Simulation summary

compound & space group & system & functional & remark & result \\
\hline
hexagonal BaFeO$_{3}$ & - & - & HSE & - & largest local magnetic moment (spin contribution) 4.094 μB \\
ScRh$_{2}$NiB & No. 123 & neutral Ni-site vacancy (VNi), 30 atoms/cell & r²SCAN & - & density of states within about 0.4 eV of the Fermi energy 0.205 states/eV per atom \\
Hf$_{2}$N$_{2}$O & No. 12 & (100) slab, 17.7 Å thick layer & MACE-MPA-0 (machine-learned potential) & - & E$_{surf}$ 1.6 J/m2 \\
K2TeI3Br & Fmm2 & - & HSE & - & bulk modulus K 8 GPa \\
Ir2ZnAl & P4/mmm & - & rev-vdW-DF2 & - & density of states within about 0.4 eV of the Fermi energy 0.316 states/eV per atom \\
YAuCuIn & No. 216 & (110) slab, 4.8 Å thick layer & r2SCAN+SOC & - & density of states within about 0.2 eV of the Fermi energy 0.463 states/eV per atom \\
Mn$_{3}$Al$_{9}$Si & No. 194 & Mg replacing Mn (MgMn), 1/6 substitution & PET-OMat-S (machine-learned potential) & - & ΔE$_{sub}$ 2.3 eV \\
Y$_{2}$AgGe$_{2}$ & No. 127 & - & SG4 & - & density of states within about 0.4 eV of the Fermi energy 0.461 states/eV per atom \\
BeTl2SiTe4 & I-42m & (100) surface, 8.3 Å film & HSE & - & EA 4.8 eV \\
ScNb$_{2}$Rh$_{9}$ & No. 123 & neutral Nb-on-Sc antisite defect (NbSc), 48 atoms/cell & BEEF-vdW & - & density of states within about 0.4 eV of the Fermi energy 0.770 states/eV per atom \\
BaGa$_{2}$Ge$_{2}$ & No. 139 & (100) slab, 4.5 Å thick layer & r2SCAN+D3(BJ)-ATM & - & vacuum work function 3.5 eV \\
Nb$_{2}$Pt$_{9}$Al & No. 123 & Au replacing Pt (AuPt) (site 3 of 4), 1/18 substitution & HSE & - & density of states within about 0.4 eV of the Fermi energy 0.565 states/eV per atom \\
BaMnAs2O8 & C2/m & (100) surface, 8.1 Å film & r2SCAN+rVV10 & not the ground state & EA 6.1 eV \\
Ta5W4Al & P4/mmm & - & PET-OMat-S (machine-learned potential) & - & ΔE$_{f}$ -0.1 eV/atom \\
MnAu$_{3}$ & - & slab cut parallel to the (100) plane, with a thickness of about 8 Å & WC & doubtful & density of states within about 0.2 eV of the Fermi energy 0.545 states/eV per atom \\
YbSb2O4Br & No. 123 & - & GGA-PBEsol & - & mean atomic volume 15 Å³ per atom \\
CuNi$_{3}$Sn$_{2}$Sb & No. 8 & - & HSE & - & density of states within about 0.2 eV of the Fermi energy 0.318 states/eV per atom \\
ScMnNi$_{4}$ & No. 216 & - & GGA-PBEsol & - & density of states within about 0.4 eV of the Fermi energy 0.865 states/eV per atom; spin polarization ratio near the Fermi energy -31.18 %; largest local magnetic moment (spin contribution) 3.800 μB \\
Zr$_{2}$MoAu & No. 123 & - & HSE & - & density of states within about 0.2 eV of the Fermi energy 0.607 states/eV per atom; average Fermi velocity 4.915 10⁵ m/s \\
La$_{3}$RhAl$_{3}$Ge$_{2}$ & No. 157 & neutral Ge-site vacancy (VGe), 27-site supercell, all Δμ = 0 relative to the elemental phases & r²SCAN & - & formation energy 2.2 eV \\
Ti$_{2}$NiAl & No. 123 & - & BLYP & - & density of states within about 0.4 eV of the Fermi energy 1.094 states/eV per atom \\
VWCr$_{2}$ & No. 225 & neutral vanadium-site vacancy ($\mathrm{v_{V}}$), 32-site supercell, all Δμ = 0 relative to the elemental phases & DFT-LDA & doubtful: it includes the strain energy of another functional's geometry & formation energy 4.7 eV \\
YV2Al4 & I4/mmm & (101) surface, 4.1 Å film & GGA-PBEsol & - & vacuum work function 4.6 eV \\
Au$_{5}$Cu & - & slab cut parallel to the (010) plane, ~8 Å thick ({11-20} of the parent hexagonal lattice), outermost Au replaced by Ag & r²SCAN & - & vacuum work function 4.2 eV \\